## freestanding HfO2 membrane with (111) faces and 6 cation layers, derived from the polar oIII polymorph (Pca2_1), polar axis [001], 1×2 slab with 2 OH⁻ added to the positively poled face and 2 H⁺ to the negatively poled face, 2 Hf replaced by Y and 1 O removed per 90 Å² cell, Y in the outermost cation layer of the negatively poled face
LDA on r2SCAN+rVV10 geometries results
remark: the same calculation in r2SCAN+rVV10 missed its lab check
energy change on moving Y from the middle of the film to this layer (negative if favorable): -1.152 eV per Y

## Os (space group P6_3/mmc), vacancy-mediated migration of magnesium, occupying the Os lattice site, associated with a missing Os atom
r²SCAN results
remark: this method missed its lab check on differences between solutes
intrinsic diffusion activation energy (equilibrium vacancies): 6.10 eV
diffusion activation energy at constant vacancy concentration: 2.82 eV

## rutile GeO2 (space group P4_2/mnm), chromium incorporated on the germanium sublattice (Cr(Ge)), charge -1, spin 3/2, about D2h symmetry, nucleus: Cr with 6 O at 1.94 to 1.97 Å, part of the defect and with the most spin
PBEsol on HSE06 geometries results
remark: not checked against measurements
C_Q(⁵³Cr): 3.88 MHz

## amorphous indium gallium zinc oxide with an atomic ratio of In:Ga:Zn = 1:3:6, O atom (bonded to 4 Zn; 3.60 Å from the defect) at an O vacancy (charge +2; the missing O was bonded to 1 Ga and 3 Zn; nearest metals Zn at 2.0 Å, Zn at 2.1 Å, Zn at 2.1 Å, Ga at 2.5 Å and Zn at 3.2 Å)
HSE06 on r2SCAN geometries results
remark: such values missed their lab check; a learned potential made the glass; the sign means little, as η is near 1
¹⁷O QCC (C_Q): 1.91 MHz

## perovskite BaTiO3 with 1 Zn substituting for Ti and 1 O vacancy per 8 formula units, lowest-energy configuration found, zero stress, space group Cm, pseudocubic axes with a ≤ b ≤ c
GGA-PBEsol results
remark: not checked against measurements
unit cell parameter a: 3.977 angstrom
cell parameter along the b axis: 3.977 angstrom
cell parameter along the c axis: 4.026 angstrom
formula-unit volume: 63.67 Å^3
mean interoctahedral B–X–B bond angle: 172.8 degrees
maximum deviation of the cell angles from 90°: 0.1 degrees

## hydroxylated anatase TiO2(001), with 4.7 terminal OH per nm², etch step *Ti + *OH + HCl(g) → *Ti-Cl + H2O(g) (HCl turning OH into H2O), simulation cell with a 1.28 nm² cross-section parallel to the surface
r2SCAN+rVV10 results
remark: not checked against measurements
reaction barrier with respect to the adsorbed reactant: 0.43 eV
energy of the transition state relative to the isolated reactants: -0.10 eV
reverse barrier from the adsorbed products: 0.46 eV

## an N vacancy with added H near the interface of Al2O3 on GaN(0001), 4.1 Å into the GaN from interface 1, the Ga face, (0001), of GaN against Al2O3
HSE results
remark: one site in one model
total spin moment in charge state 0: 0.00 Bohr magnetons
nearest-neighbor distance of the H atom, to Ga, charge state 0: 1.685 angstrom
IAO-based partial atomic charge on H at total charge 0: -0.18 e

## pristine (111) facet of Al, ordered monolayer of the carboxylic acid C8H8O2 (R-COOH → RCOO* + ½ H2, R = benzyl)
r2SCAN+rVV10 on rev-vdW-DF2 geometries results
remark: not checked against measurements; a thicker slab binds a little more weakly; a small difference, which magnifies errors
ΔE per added molecule (3.63 → 4.15 molecules/nm², ΔE < 0 favorable): -1.1 eV
ΔE per added molecule (4.15 → 4.84 molecules/nm², ΔE < 0 favorable): -2.0 eV

## wurtzite AlN (space group P63mc), Ti on Al's site next to Zn on Al's site, in its lowest form at each charge
DD-r2SCAN results
remark: not checked against measurements
donor level (0/+) above E_v: 0.87 eV
∂(ε(+1/0) − E_VBM)/∂P: -4 meV/GPa
d[E_C − ε(+1/0)]/dP: 48 meV/GPa

## alpha-Al2O3, fluorine incorporated on the oxygen sublattice complexed with magnesium incorporated on the aluminum sublattice (F(O)–Mg(Al)), charge state -1, total spin 1/2, approximate point group C1
DD-PBE0 on HSE06 geometries results
remark: this charge is never the stable one
total spin population on the Al atoms: 0.45 electrons
total spin population on the F atoms: 0.17 electrons
total spin population on the Mg atoms: 0.05 electrons
total spin population on the O atoms: 0.33 electrons

## hydroxylated β-Ga2O3(010) (5.8 terminal OH/nm², 5.8 bridging OH/nm²), Ga atom (in C2H5Ga; bonded to C, and to 4 O of the surface) of the adsorbed product of the step O-H* + O-GaEt2* → (O)2GaEt* + C2H6 (earlier: GaEt3 binds at O-H and loses Et as C2H6), 0.73 nm⁻² coverage
r2SCAN ΔSCF on r2SCAN+rVV10 geometries results
remark: not checked against measurements; the product may have lower forms
shift in Ga 2p3/2 binding energy from Ga bonded to 3 C in gas-phase GaEt3: -0.70 eV
initial-state part of the Ga 2p3/2 shift (relative to Ga bonded to 3 C in gaseous GaEt3): -0.18 eV
final-state (screening) part of the Ga 2p3/2 shift (relative to Ga bonded to 3 C in gaseous GaEt3): -0.52 eV

## decomposition of chemisorbed or physisorbed Hf(NH3)I3 to surface-bound Hf(NH2)I3 and H on Hf/N-terminated HfN(100)
rev-vdW-DF2 results
remark: this method missed its lab check; the barrier may be too low, as DFT didn't follow the whole path
E_a from the adsorbed reactant: 0.38 eV

## gas-phase dissociation MoCl(NCMe)2 → MoCl(NCMe) + MeCN, NCMe: acetonitrile
PBE0-D3(BJ)//ωB97X-D3(BJ) results
remark: not checked against measurements; a ground state's spin is unsure
bond strength (BDE, 0 K): 1.98 eV

## a shorted capacitor of polar (Pca21) Hf0.5Zr0.5O2 (111) between Pt(111) electrodes, 6 cation planes thick, ordered alloy, fcc Pt strained to fit the film, abrupt single-domain model, polarization counted from cubic fluorite, with 1/2 H added for each outermost cation at its top interface, polarized toward the top interface
TASK on r2SCAN+rVV10 geometries results
remark: not checked against measurements; an electrode reconstructed
internal electric field along the film normal (positive along the polarization): -2.0 MV/cm

## monoclinic HfO2 (space group P2_1/c), tellurium incorporated on the oxygen sublattice (Te(O)), charge +2, on the O site with 3 Hf at 2.04 to 2.14 Å, atom: Te with 3 O at 2.17 to 2.78 Å and 8 Hf at 2.60 to 3.47 Å, part of the defect
PBEsol ΔSCF on r2SCAN geometries results
remark: such values missed their lab check, which had only other elements
Te 3d core-level binding energy shift relative to substitutional Te on the O site in charge state 0: 2.31 eV

## acid dissociation [MoO2(C2HO4)2(H2O)] ⇌ [MoO2(C2H2O4)(C2O4)(OH)]⁻ + H⁺ in water, ligand, in any protonation state: oxalate
ωB97M-V/SMD//B3LYP-D4 with no outer waters and a literature proton hydration energy results
remark: this method missed its lab check; the method's mean absolute error on like measurements is 4.1 log units
acid dissociation constant (pKa) at 25 °C: -8.0
standard reaction Gibbs energy at 25 °C: -45.8 kJ/mol